1. O3 Tm1 V1 (space group #62), (121) surface, slab: large: learned potential, on a structure that it relaxed and DFT didn't OH adsorption energy from a machine learning potential (structure relaxed with that potential, not DFT) -1.77 eV, OOH adsorption energy from a machine learning potential (structure relaxed with that potential, not DFT) 1.58 eV, E_ads(OH) − E_ads(OOH) (MLIP energies, MLIP-relaxed geometry, no DFT relaxation) -3.342 eV
2. Zr2SbP (space group P63/mmc), (11-20) surface, slab: large: learned potential, on a structure that it relaxed and DFT didn't OH adsorption energy from a machine learning potential (structure relaxed with that potential, not DFT) -2.357 eV
3. Al2 B2 Ba1 O7 (space group #155), (0001) surface: learned potential, on a structure that it relaxed and DFT didn't OH adsorption energy from a machine learning potential (structure relaxed with that potential, not DFT) 2.17 eV
4. Au4 Ca1 Pd2 (space group #139), (110) surface, slab: large: learned potential, on a structure that it relaxed and DFT didn't OH adsorption energy from a machine learning potential (structure relaxed with that potential, not DFT) -0.14 eV
5. PbPtTe (space group P213), (100) surface, slab: large: learned potential, on a structure that it relaxed and DFT didn't OH adsorption energy from a machine learning potential (structure relaxed with that potential, not DFT) 0.70 eV, OOH adsorption energy from a machine learning potential (structure relaxed with that potential, not DFT) 4.25 eV, E_ads(OH) − E_ads(OOH) (MLIP energies, MLIP-relaxed geometry, no DFT relaxation) -3.55 eV
6. C2 Ho2 Mo1 (space group #136), (001) surface: learned potential, on a structure that it relaxed and DFT didn't OH adsorption energy from a machine learning potential (structure relaxed with that potential, not DFT) -2.60 eV
7. Ca2 Ni3 O8 (space group #12), (310) surface, slab: large: learned potential, on a structure that it relaxed and DFT didn't OH adsorption energy from a machine learning potential (structure relaxed with that potential, not DFT) 0.36 eV
8. Al1 Co2 Fe2 (space group #139), (110) surface: learned potential, on a structure that it relaxed and DFT didn't OH adsorption energy from a machine learning potential (structure relaxed with that potential, not DFT) -0.81 eV, H₂O adsorption energy from a machine learning potential (structure relaxed with that potential, not DFT) -0.43 eV, E_ads(OH) − E_ads(H₂O) (MLIP energies, MLIP-relaxed geometry, no DFT relaxation) -0.38 eV
9. Cu1 Sb2 Y1 (space group #129), (001) surface: learned potential, on a structure that it relaxed and DFT didn't OH adsorption energy from a machine learning potential (structure relaxed with that potential, not DFT) -1.49 eV
10. C6 Ta1 Zr5 (space group #12), (101̄) surface: learned potential, on a structure that it relaxed and DFT didn't OH adsorption energy from a machine learning potential (structure relaxed with that potential, not DFT) -0.19 eV